[r2SCAN+rVV10 with HSE06 band edges] PtTeSe4 in C2/m, Co on the Te site, defect formation energy minimized over growth conditions: formation energy for E_F in the middle of the band gap = -0.04 eV
[r2SCAN with HSE06 band edges] Zn2WO4 in C2/c, interstitial W, in the growth that favours it most (remark: further charges may be stable): formation energy for E_F in the middle of the band gap = 4.44 eV